Compound  System  Method  Remark  Result
chlorinated monoclinic HfO2(-111), with 2.3 terminal Cl and 6.9 bridging Cl per nm²  one impact of a neutral 25 eV Ar atom, incident along the normal, on a line that passes 0.48 Å from Cl 1.1 Å above the top and 1.72 Å from Hf 0.6 Å below the top, slab at 0 K, at the moment of the greatest force on the projectile  PBEsol on r²SCAN geometries  not checked against measurements; one trajectory, not a mean  potential energy referenced to the undisturbed surface and a distant projectile 10.84 eV
zero-bias MIM junction of FE HfO2(001) (Pca2_1) with Ag(111) on both sides  8 cation planes thick, fcc Ag strained to fit the film, abrupt single-domain model, polarization counted from cubic fluorite, planes counted from the interface that the polarization points away from  r²SCAN+rVV10  not checked against measurements  out-of-plane polar offset Δz(cation–anion) at cation plane 2 0.28 Å; out-of-plane polar offset Δz(cation–anion) at cation plane 3 0.29 Å; out-of-plane polar offset Δz(cation–anion) at cation plane 4 0.29 Å; out-of-plane polar offset Δz(cation–anion) at cation plane 5 0.29 Å; out-of-plane polar offset Δz(cation–anion) at cation plane 6 0.30 Å; out-of-plane polar offset Δz(cation–anion) at cation plane 7 0.33 Å
H/Si(110) at a coverage of one H on every top-layer Si atom  etch step (*Si)(*SiH)SiF2 + HF(g) + H2O(g) → (*Si)SiF3 + *SiH2 + H2O(g) (HF breaking the Si-Si chain bond, with H2O as the proton's relay; once the site has reacted with 1 HF), periodic slab with a lateral area of 1.25 nm²  r²SCAN+rVV10  -  Δμ⊥ per cell (initial surface → TS, outward positive) 0.19 e Å; Hirshfeld charge of the reacting F in the TS -0.18 e; Hirshfeld charge of the reacting O in the TS -0.12 e; Δμ⊥ per cell (outward positive, post-step minus pre-step surface, any gas product gone) -0.10 e Å
dissociation of adsorbed Co(PF3) into Co* and PF3* on Co/Si-terminated CoSi(100)  -  RPBE//rev-vdW-DF2  -  reaction barrier measured from the adsorbed reactant 0.28 eV